When a Be(C)-Be(C) pair in cubic diamond (carbon) (charge 0, spin 1, about C3v symmetry, nucleus: Be with 6 C at 1.60 to 2.04 Å and 1 Be at 1.86 Å, part of the defect, 3.12 Å from the atom with the most spin) is calculated with DD-PBE0 on HSE06 geometries, the ⁹Be Fermi contact parameter is 0.36 MHz, the ⁹Be dipolar HFC constant A_dip (A∥ = A_iso + 2A_dip) is 0.53 MHz, the ⁹Be quadrupole coupling constant is 2.33 MHz and the local spin population from Voronoi analysis is 0.046 electrons.

We ran HSE06 on Be(Al) in wurtzite aluminum nitride (charge 0, spin 1/2, about C3v symmetry, nucleus: Be with 3 N at 1.72 Å, part of the defect, 2.57 Å from the atom with the most spin) and found that its ⁹Be Fermi contact parameter is 1.30 MHz, its ⁹Be dipolar HFC constant A_dip (A∥ = A_iso + 2A_dip) is -0.59 MHz, its ⁹Be quadrupole coupling constant is 2.00 MHz, its asymmetry parameter η is 0.00, its local spin population from Voronoi analysis is 0.007 electrons and its PAW-sphere s spin population of the atom is -0.001 electrons.